r2SCAN+rVV10 predicts that a ferroelectric Pca2_1 Hf$_{0.5}$Zr$_{0.5}$O$_2$(001) film sandwiched between O-terminated IrO$_2$(100) electrodes under short-circuit conditions (8 cation planes thick, ordered alloy, rutile IrO2 strained to fit the film, abrupt single-domain model, polarization counted from cubic fluorite, with 1/2 O removed and 1/2 F added for each outermost cation at its top interface, polarized away from the top interface, at the interface that the polarization points away from) (remark: not checked against measurements; the film reconstructed here) has a Δz$_{max}$ of the film's O beyond its outermost cations of 1.22 Å.